{"formula": "SiO₂ (amorphous, surface OH: 4.1 nm⁻²)", "case": "band of the Mo-O stretch of O bonded to Mo (one mode per cell) at the reacting site after the step O-H* + O-MoOCl3* → (O)2MoOCl2* + HCl (earlier: MoOCl4 binds at O-H and loses Cl as HCl), 1.5 nm² cell", "xc": "rev-vdW-DF2", "remark": "one small patch, and a learned potential made the glass; the product may have lower forms", "mean length of the stretching bonds [Å]": 1.670}